First-principles data

Crystal; Symmetry; Case; Method; Remark; Antisite pair formation energy (nearby sites) [eV]
Mg2P2Se6; R-3; pair of P_Se and Se_P antisite defects, charge: 0; r2SCAN+rVV10; -; 3.57
chalcopyrite AgInSe2; I-42d; Ag and In on each other's sites, charge: 0; r2SCAN+rVV10; -; 1.05
Zr3Cu4Ge2; P-62m; pair of Cu_Ge and Ge_Cu antisite defects, charge: 0; r2SCAN meta-GGA; -; 1.12
SrGd2O4; Pnma; pair of Gd_Sr and Sr_Gd antisite defects, charge: 0; r2SCAN meta-GGA; -; 1.03
Ca2Cu9Zn3; C222; pair of Cu_Zn and Zn_Cu antisite defects, charge: 0; r2SCAN meta-GGA; -; -0.03
V3Fe; Pm-3n; Fe–V exchange defect, charge: 0; r2SCAN meta-GGA; -; 0.81
Hg2SnSiAs4; I-4; Si and Sn on each other's sites, charge: 0; r2SCAN+rVV10; -; 0.20
Ti5NbC6; C2/m; pair of Nb_Ti and Ti_Nb antisite defects, charge: 0; r2SCAN meta-GGA; -; 0.06
Mg3Ni20B6; Fm-3m; pair of Mg_Ni and Ni_Mg antisite defects, charge: 0; r2SCAN meta-GGA; -; 0.76
cobalt(II,III) oxide; Fd-3m; pair of Co_O and O_Co antisite defects, charge: 0; r2SCAN+U; ends as another defect, in which an exchanged atom lies far from the site that it was given; 12.25
W2FeB2; P4/mbm; pair of Fe_W and W_Fe antisite defects, charge: 0; r2SCAN meta-GGA; -; 1.46
Heusler Pd2ZrIn; -; pair of In_Pd and Pd_In antisite defects, charge: 0; r2SCAN meta-GGA; -; 1.59
Heusler Pd2ZrAl; Fm-3m; Al and Zr on each other's sites, charge: 0; r2SCAN meta-GGA; -; 1.00
zero-dimensional perovskite tetracesium lead hexabromide; -; pair of Cs_Pb and Pb_Cs antisite defects, charge: 0; r2SCAN+rVV10; -; 0.94
γ-manganese tetraphosphide; -; pair of Mn_P and P_Mn antisite defects, charge: 0; r2SCAN meta-GGA; -; 3.75
RbKS; Pnma; K and Rb on each other's sites, charge: 0; r2SCAN+rVV10; -; 0.20
BiMg2VO6; Cmcm; pair of Bi_Mg and Mg_Bi antisite defects, charge: 0; r2SCAN meta-GGA; -; 1.82
rock-salt hafnium carbide; -; pair of C_Hf and Hf_C antisite defects, charge: 0; r2SCAN meta-GGA; ends as another defect, in which an exchanged atom lies far from the site that it was given; 18.98
yttrium tetraboride; P4/mbm; pair of B_Y and Y_B antisite defects, charge: 0; r2SCAN meta-GGA; ends as another defect, in which an exchanged atom lies far from the site that it was given; 10.53
Ca4Ru6O19; I23; pair of Ca_Ru and Ru_Ca antisite defects, charge: 0; r2SCAN meta-GGA; ends as another defect, in which an exchanged atom lies far from the site that it was given; 4.23
Sr3Al2Si2; Immm; pair of Al_Si and Si_Al antisite defects, charge: 0; r2SCAN meta-GGA; -; 0.45
ilmenite nickel titanate; -; pair of Ni_Ti and Ti_Ni antisite defects, charge: 0; r2SCAN+U; -; 1.21
GdO2; C2/m; pair of Gd_O and O_Gd antisite defects, charge: 0; r2SCAN meta-GGA; ends as another defect, in which an exchanged atom lies far from the site that it was given; 9.08
EuHg3; P63/mmc; Eu and Hg on each other's sites, charge: 0; r2SCAN meta-GGA; -; 1.44
Ca6Au5Ge; Cmmm; pair of Au_Ge and Ge_Au antisite defects, charge: 0; r2SCAN meta-GGA; -; -0.17
B20 cobalt monosilicide; -; pair of Co_Si and Si_Co antisite defects, charge: 0; r2SCAN meta-GGA; -; 3.75
Cu5SnO4(BO3)2; P2_1/c; pair of Cu_Sn and Sn_Cu antisite defects, charge: 0; r2SCAN meta-GGA; -; 0.89
Ti3Sn; Cmcm; pair of Sn_Ti and Ti_Sn antisite defects, charge: 0; r2SCAN meta-GGA; -; 1.62
MnB4; Pnnm; B and Mn on each other's sites, charge: 0; r2SCAN meta-GGA; ends as another defect, in which an exchanged atom lies far from the site that it was given; 4.95
Zr2Ga; I4/mcm; pair of Ga_Zr and Zr_Ga antisite defects, charge: 0; r2SCAN meta-GGA; -; 2.44
IrIn3; Pnma; pair of In_Ir and Ir_In antisite defects, charge: 0; r2SCAN meta-GGA; -; 2.57
D023 MnPd3; I4/mmm; pair of Mn_Pd and Pd_Mn antisite defects, charge: 0; r2SCAN meta-GGA; -; 0.31